We ran r²SCAN on a (001) slab of tetragonal bismuth oxyselenide (Bi2O2Se) (I4/mmm) (anti-ThCr2Si2-type structure, 18.4 Å slab, relaxed in the 1×1 cell, a cut that shares one atomic plane's atoms between the two sides, with O outermost on both sides) (remark: the clean faces are a reconstruction, which may need heat to form; may depend on the slab's thickness; may be a surface state) and found that its energy to raise an electron from the highest filled state to the vacuum level is 5.44 eV.